intermetallic PdAuCoSn₂ (P3m1) by BLYP -> near-Fermi-level density of states (DOS, window half-width ≈ 0.2 eV) 0.717 states/eV per atom
antiperovskite La₃InO, at 1 GPa by r2SCAN (remark: without LO-TO splitting) -> ω_max(Γ) 341 1/cm
GaIn₄As₃P₂ (R3m), at 2 GPa by GFN1-xTB (tight binding) -> atomic volume 25.4 Å³/atom
TaB2 (P63/mmc) by PBEsol -> C33 666.1 GPa, C44 263.0 GPa, polycrystalline Poisson's ratio ν (Hill average) 0.178, polycrystalline longitudinal sound velocity 7.307 km s⁻¹, polycrystalline transverse sound velocity 4.572 km s⁻¹, Debye temperature (elastic) 704.7 K; vs lab value: TaB2 (P6/mmm): Debye temperature 452 K (calorimetric, low temperature, acoustic modes only convention, low-temperature heat capacity)
PdNiO₂ (palladium nickel oxide) (R3̄m) by r2SCAN -> formation energy per atom -0.83 eV/atom
Ca3PdAs4 (Immm) by PBEsol (remark: doubtful) -> near-Fermi-level density of states (DOS, window half-width ≈ 0.2 eV) 0.273 states/eV per atom
stannite copper cadmium tin sulfide by PBE0 -> theoretical min. direct gap 1.866 eV; vs lab value: band gap 1.29 eV (stannite, direct)
intermetallic VRh₃ (Pm3̄m), +2.4% uniaxial strain along [001] by GW (G0W0 from PBEsol) -> near-Fermi-level density of states (DOS, window half-width ≈ 0.2 eV) 0.487 states/eV per atom, average vF 5.092 10⁵ m/s
CsRbLi₂Br₂Cl₂ (Amm2) by PBEsol -> electron effective mass m* 0.41 m₀
intermetallic TiNbIr₆ (P4/mmm) by HSE06 -> near-Fermi-level density of states (DOS, window half-width ≈ 0.2 eV) 0.320 states/eV per atom
MoRuSi (I4mm) by PET-OMat-S (machine-learned potential) -> GH 108.5 GPa, Young's modulus E in the Hill approximation 283.2 GPa, C11 395.7 GPa, C12 172.7 GPa, C13 170.6 GPa, C33 362.8 GPa
Sr₂SnO₂SeS (Cm), -1% biaxial strain in the (100) plane by r2SCAN -> E_strain 1.580 meV per atom, average of the two in-plane principal stresses (tension taken as positive) -1.240 GPa
intermetallic BaCaZnBi₂ (Cmc2₁), +1% biaxial strain in the (001) plane by r2SCAN -> atomic volume 33.8 Å³/atom
CsLiNiF₆ (cesium lithium nickel fluoride) (P312), on the lattice of CsLiPdF6 by PET-OMAD-S (machine-learned potential) (remark: without LO-TO splitting) -> ω_max(Γ) 617 1/cm
InB₃As₄ (P4̄m2) by HSE06 (remark: doubtful: it includes the strain energy of another functional's geometry) -> formation energy per atom 0.06 eV/atom
Fr₂K₂OBr₂ (I4/mmm), on the lattice of Fr2K2OI2 by HSE06 -> theoretical min. direct gap 2.137 eV
YRu₂AsSi (I4mm) by MS2 -> atomic volume 16.7 Å³/atom
MgAl2O4 spinel (Fd-3m), -1.5% uniaxial strain along [111] by HSEsol -> theoretical min. direct gap 7.098 eV
BaPt4Cd (F-43m), +1% biaxial strain in the (001) plane by r2SCAN+SOC -> atomic volume 19.7 Å³/atom
MgCu₂GeTe₃Se (Cm) by PBEsol -> compression modulus 54 GPa
Ta₂CSe₂ (R3̄m) by HSE06+D3(BJ) -> wavenumber of the lowest-lying optical phonon at the Brillouin zone centre (negative if imaginary) 108.8 1/cm
intermetallic ScPd₂Ag (P4/mmm) by HISS -> wavenumber of the lowest-lying optical phonon at the Brillouin zone centre (negative if imaginary) 127.8 1/cm
intermetallic MgPtIn (F4̄3m) by SOGGA -> atomic volume 20.6 Å³/atom
Mo₂GeSi₃ (Pmm2), on the lattice of Ti2GeSi3 by r2SCAN -> average nearest-neighbor distance 2.639 Å, mean distance d_avg of the 12 nearest atoms from the Mo site 2.743 Å
Ni6FeSb (Cmmm) by PET-OMat-S (machine-learned potential) -> atomic volume 12.0 Å³/atom
CuZnInSe₃ (copper zinc indium selenide) (Cm) by HISS -> theoretical VBM–CBM gap 1.48 eV
Pb₄SSe₂Te (R3m), at 1.5 GPa by HSE06 -> theoretical min. direct gap 0.811 eV
K₃F₂Br (Immm) by PBEsol (remark: without LO-TO splitting) -> ω_max(Γ) 224 1/cm
GeTiO₄ (Cmmm) by r2SCAN -> formation energy per atom -2.56 eV/atom
ZrNb₂MoS₈ (zirconium niobium molybdenum sulfide) (P3m1) by optPBE-vdW (remark: doubtful) -> formation energy per atom -1.20 eV/atom
Ba₄SiGeTe₈ (Pm) by PBEsol+D3(BJ) (remark: doubtful: it includes the strain energy of another functional's geometry) -> alloy formation enthalpy from the P21/m parent compounds Ba₂SiTe₄ and Ba₂GeTe₄ 0.792 meV per atom
intermetallic Ti₂W (I4/mmm) by vdW-DF2 -> atomic volume 17.4 Å³/atom